Calculated properties

## B2H6Sr (#160)
HSE06 results
calculated bandgap energy: 5.64 eV

## BNa2Pt2 (#127)
r2SCAN results
V/N: 16.0 Å³ per atom

## NaAlTe2 (I-42d), wavelength: 1550
at 1550 nm, r2SCAN carried to HSE06's gap by Miller's rule results
largest effective NLO coefficient among phase-matching directions at 1550 nm: 0.00 pm/V
nonlinear optical figure of merit d²/n³ for phase matching at 1550 nm: 0.00 pm²/V²
powder d_eff (λ = 1550 nm): 14.24 pm/V
largest nonlinear optical coefficient d over all directions at 1550 nm with all waves co-polarised: 19.46 pm/V

## AlInS2 (#140)
r2SCAN+rVV10 results
enthalpy of formation: -0.93 eV/atom

## GeHg2Se4 (#82)
G₀W₀@r2SCAN (with r2SCAN's spin-orbit coupling added) results
calculated difference between the direct and fundamental band gaps (G0W0+SOC): 0.00 eV

## BaSi3 (#194)
r2SCAN results
ρ_calc: 3.92 g/cc
ΔE vs. competing phases: 116 meV/atom
cohesive energy: 4.24 eV/atom
DOS(E_F): 0.34 per eV per atom

## CaCo4Cu3O12 (#204)
r2SCAN+U results
total magnetic moment per atom: 0.02 Bohr magnetons per atom

## WNi3Si4 (R3)
r2SCAN results
ρ_calc: 8.08 g/cc
ΔE vs. competing phases: 137 meV/atom
cohesive energy: 5.37 eV/atom
DOS(E_F): 0.27 per eV per atom